Calculated properties

Ni2 Si3 (P6<sub>3</sub>/mmc, hexagonal), neutral vacant Ni site, supercell of 40 atoms by HSE06 hybrid DFT → density of states within about 0.4 eV of the Fermi level 0.221 states/eV per atom
Al1 Co2 Ir2 Ti2 Zn1 (P-4m2, tetragonal), neutral antisite Al on the Ti sublattice (site 1 of 2), supercell of 32 atoms by DFT (PBEsol) → density of states within about 0.4 eV of the Fermi level 0.459 states/eV per atom, spin polarisation near the Fermi level 30.46 %, net spin moment of the cell 3.016 μB, largest spin moment on one atom 0.478 μB
ZrPd14Au (P4/mmm), neutral Pd vacancy (site 5 of 5), 32-atom cell by r2SCAN meta-GGA → density of states within about 0.4 eV of the Fermi level 1.138 states/eV per atom
Au5 Ba2 Sb3 (P-4m2, tetragonal) by DFT (PBEsol) → density of states within about 0.4 eV of the Fermi level 0.355 states/eV per atom